WMo7 (space group Fm-3m) was studied in EAM (force field) (remark: without LO-TO splitting), where its highest phonon wavenumber at q = 0 (without LO–TO splitting) equals 211 cm-1.